DFT results

PET-OMAD-S (machine-learned potential) predicts that In2B4AsPSb4 [Cm] has a volume of 20.3 Å³/atom. PBEsol predicts that AlCoLa2O6 [R-3, #148] has a volume of 10.7 Å³/atom. PBEsol+D3 gives C6H6Se6 [P21/c] (on the lattice of C6H6S6) (remark: doubtful) an electron effective mass of 1.18 m_e. r2SCAN predicts that Ti2Mo5 [R-3m] has a lattice constant a of 4.443 Å, a lattice constant c of 19.25 Å, a density of 8.713 g/cm³ and a mean distance to the nearest neighbour of 2.682 Å. BEEF-vdW predicts that CSe2 [P-3m1] has a reflectance at 589 nm of 52.73 %, a refractive index at 589 nm of 2.460, an extinction coefficient at 589 nm of 2.974, a refractive index at 193 nm of 0.379 and an extinction coefficient at 193 nm of 2.187. PBEsol predicts that IrCo3Rh8Mo4 [Cm, #8] has a density of states within about 0.4 eV of the Fermi level of 0.812 states/eV per atom, a spin polarisation near the Fermi level of 0.79 % and a largest spin moment on one atom of 0.793 μB. PET-OMat-S (machine-learned potential) predicts that sodium thiochromite [P-3m1, #164] (on the lattice of NaRhS2) has a bulk modulus of 61 GPa. PBEsol gives Ta2Pt9Ni [P4/mmm] a bulk modulus of 275 GPa. PBEsol gives Pb2IrU [Immm, #71] a formation energy of 0.22 eV/atom. HSEsol predicts that Zr2Mn2CSi2 [I4/mmm, #139] has a density of states within about 0.2 eV of the Fermi level of 0.348 states/eV per atom, a spin polarisation near the Fermi level of -30.93 % and a largest spin moment on one atom of 3.320 μB. HSE06+D3 predicts that CSe [Pnma, #62] has a longest distance from Se to its first shell of neighbours of 1.659 Å. rev-vdW-DF2 gives ScTaO4 [P21] (+1.5% shear strain between [100] and [010]) (remark: doubtful: the cell may not be fully relaxed) an electron effective mass of 2.05 m_e. HSE06 predicts that AlNi2Ga [Fm-3m, #225] has a calculated band gap of 0.00 eV. PBEsol gives ditantalum silicide [I4/mcm, #140] (+2.4% uniaxial strain along [110], other dimensions held) a density of states within about 0.2 eV of the Fermi level of 0.561 states/eV per atom, an energy relative to the unstrained cell of 10.57 meV/atom and a uniaxial stress, positive in tension of 8.739 GPa. r2SCAN gives Ta4Mo3 [C2/m] a formation energy of -0.17 eV/atom. PBEsol+SOC predicts that CoFeSi [P3m1, #156] (+2% biaxial strain in the (11-20) plane) has a magnetic moment of 0.96 μB/atom.